First-principles data

(100) Cr₄Mo surface (I4/m), slab thickness = 16.1 Å by HSE06 => E_vac − E_F 4.37 eV
MgPdAuZn, (110) film, about 13 Å thick by PBEsol => E_vac − E_F 4.41 eV
(010) Mo₂WTa surface (Immm), slab thickness = 11.2 Å by HSE06 => E_vac − E_F 4.72 eV
LaScSe2 (R-3m), (11-20) surface, 15.9 Å film by r2SCAN+D3(BJ)+SOC => E_vac − E_F 2.62 eV
Sc5Bi (Cmmm), (010) surface, 13.9 Å film by r²SCAN => E_vac − E_F 3.61 eV
V3Ni2 (I4/mmm), (101) surface, 9.9 Å film by SCAN+rVV10 => E_vac − E_F 4.42 eV
YNi2In (R-3m), (11-20) surface, 8.8 Å film by HLE17 => E_vac − E_F 4.28 eV
Hf3S2SeTe3 (P31m), sheet, 2 layers by LDA (remark: doubtful) => E_vac − E_F 4.97 eV
(101̄0) Sn₂Al₃CoLa₃ surface (P6̄2m), slab thickness = 19.2 Å by HSE06 => E_vac − E_F 3.18 eV
(001) FeMn₂ surface (C2/c), slab thickness = 9.8 Å by LDA => E_vac − E_F 5.25 eV
(110) FeMoTi₂ surface (P4/mmm), slab thickness = 6.4 Å by r²SCAN (remark: doubtful) => E_vac − E_F 4.46 eV
BaPt4Si4 (I4/m), (001) surface, 9.2 Å film by HSE06 => E_vac − E_F 4.07 eV
Zr₄Mg₅, (101) surface slab, t_film ≈ 8 Å, surface ∥ parent {103}_tet, Zn replacing the outermost Mg by HSE06 => E_vac − E_F 3.64 eV
(0001) Ag₂RhMg₆ surface (P3̄m1), slab thickness = 8.7 Å by HSE06 (remark: doubtful) => E_vac − E_F 3.02 eV
(112̄0) RuLiO₃ surface (R3c), slab thickness = 7.5 Å by MS-PBEl => E_vac − E_F 5.50 eV
AgCu3Au4Sn4 (C2/m), (010) surface, 6.5 Å film by HISS (remark: doubtful: the k-mesh, or the interpolation on it, may be too coarse) => E_vac − E_F 4.52 eV